{"compound": "Ca2ScAgTe4", "space_group": "P2/m", "method": "DFT (r2SCAN)", "θ_D from the mean sound velocity [K]": 228.0}
{"compound": "Fe3Ru5", "space_group": "P2/m", "method": "MACE-MPA-0 (machine-learned potential)", "θ_D from the mean sound velocity [K]": 474.9}
{"compound": "WRuCoAl", "space_group": "Pmmm", "method": "DFT (LDA)", "θ_D from the mean sound velocity [K]": 356.3}
{"compound": "TiCoGe", "space_group": "P63mc", "method": "MACE-MPA-0 (machine-learned potential)", "θ_D from the mean sound velocity [K]": 413.1}
{"compound": "La4PTe2Se", "space_group": "P2/m", "system": "on the lattice of La4PTe2S", "method": "DFT (r2SCAN)", "θ_D from the mean sound velocity [K]": 257.3}
{"compound": "LiBrI6", "space_group": "R-3m", "method": "DFT (PBEsol)", "θ_D from the mean sound velocity [K]": 111.8}
{"compound": "Rb2GeSb2", "space_group": "Ibam", "system": "on the lattice of Rb2SnSb2", "method": "DFT (PBEsol)", "θ_D from the mean sound velocity [K]": 124.4}
{"compound": "FrMnAs", "space_group": "P4/nmm", "method": "DFT (PBEsol)", "θ_D from the mean sound velocity [K]": 107.0}
{"compound": "Ga2Al2P3Sb", "space_group": "Cm", "method": "GFN1-xTB (tight binding)", "θ_D from the mean sound velocity [K]": 355.1}
{"compound": "Bi2SbSe4", "space_group": "Imma", "method": "DFT (PBEsol)", "θ_D from the mean sound velocity [K]": 159.7}
{"compound": "YWO4", "space_group": "Cmmm", "method": "DFT (PBEsol)", "θ_D from the mean sound velocity [K]": 446.9}
{"compound": "CaSrSTe", "space_group": "R3m", "method": "DFT (r2SCAN)", "θ_D from the mean sound velocity [K]": 288.9}
{"compound": "AuAlS2", "space_group": "P4_2/m", "method": "DFT (r2SCAN)", "θ_D from the mean sound velocity [K]": 145.8}
{"compound": "InAl7N2P6", "space_group": "Pmm2", "method": "PET-OMAD-S (machine-learned potential)", "θ_D from the mean sound velocity [K]": 493.8}
{"compound": "Al3Sb2Se", "space_group": "Immm", "system": "on the lattice of Sc3Sb2Se", "method": "DFT (PBEsol)", "θ_D from the mean sound velocity [K]": 314.1}
{"compound": "NaLiMnS2", "space_group": "Cm", "method": "DFT (PBEsol)", "θ_D from the mean sound velocity [K]": 365.0}
{"compound": "BaCa3Mg4Sb4H4", "space_group": "I4mm", "method": "DFT (r2SCAN)", "θ_D from the mean sound velocity [K]": 291.3}
{"compound": "SnGe", "space_group": "P63mc", "method": "GFN1-xTB (tight binding)", "θ_D from the mean sound velocity [K]": 226.5}
{"compound": "Zr2VGe6", "space_group": "C222", "method": "DFT (PBEsol)", "θ_D from the mean sound velocity [K]": 459.9}
{"compound": "Sr2ZrO2Se2", "space_group": "I4/mmm", "method": "DFT (LDA)", "θ_D from the mean sound velocity [K]": 384.3}
{"compound": "Ga2Al4As5P", "space_group": "P3m1", "method": "DFT (PBEsol)", "θ_D from the mean sound velocity [K]": 372.2}
{"compound": "Ga2TaBiO8", "space_group": "Cmmm", "system": "at 6 GPa", "method": "DFT (PBEsol)", "θ_D from the mean sound velocity [K]": 496.4}
{"compound": "Fe5Al3", "space_group": "Immm", "method": "PET-OMat-S (machine-learned potential)", "θ_D from the mean sound velocity [K]": 525.8}
{"compound": "TiPdGe", "space_group": "P-6m2", "method": "SevenNet-0 (machine-learned potential)", "θ_D from the mean sound velocity [K]": 286.6}
{"compound": "BaO6Br2", "space_group": "C2/c", "method": "DFT (r2SCAN)", "θ_D from the mean sound velocity [K]": 245.9}
{"compound": "SrMgAl4", "space_group": "P6/mmm", "method": "DFT (r2SCAN)", "θ_D from the mean sound velocity [K]": 374.6}
{"compound": "NaBeAs", "space_group": "P4/nmm", "method": "DFT (PBEsol)", "θ_D from the mean sound velocity [K]": 390.3}
{"compound": "Zr2N2O", "space_group": "I4/mmm", "method": "SevenNet-l3i5+D3(BJ) (machine-learned potential)", "θ_D from the mean sound velocity [K]": 341.3}
{"compound": "YAg5", "space_group": "C2/m", "system": "on the lattice of ScAg5", "method": "DFT (PBEsol)", "θ_D from the mean sound velocity [K]": 236.1}
{"compound": "SrAu2", "space_group": "P6/mmm", "system": "on the lattice of BaAu2", "method": "DFT (r2SCAN)", "θ_D from the mean sound velocity [K]": 122.7}
{"compound": "In4B2Sb3As3", "space_group": "P-4m2", "method": "DFT (r2SCAN)", "θ_D from the mean sound velocity [K]": 244.8}
{"compound": "Lu2InGaC2O2", "space_group": "P3m1", "method": "DFT (PBEsol)", "θ_D from the mean sound velocity [K]": 423.3}